First-principles data

r²SCAN+U predicts that stibivanite (VSb2O5) in C2/c has a highest magnetic moment on any atom of 0.69 μB, a magnetization of 0.00 T and an energy change from FM to the most stable non-FM ordering of -2 meV per magnetic atom.

In experiments on FeCl3 (R-3), the ordered moment is 4.3 μB (for Fe, 4.2 K). r²SCAN+rVV10 gives FeCl3 in P-1 a highest magnetic moment on any atom of 3.92 μB, a magnetization of 0.00 T and an energy change from FM to the most stable non-FM ordering of -43 meV per magnetic atom.

r²SCAN predicts that ThMnNiSi2 in P4_2/mmc has a highest magnetic moment on any atom of 3.18 μB, a magnetization of 0.47 T, a Fermi-level spin polarization magnitude of 17 % and an energy change from FM to the most stable non-FM ordering of 23 meV per magnetic atom.

r²SCAN+U gives Mn7V2O10 in P-1 (remark: the magnetic order is undecided) a highest magnetic moment on any atom of 4.23 μB and a magnetization of 0.28 T.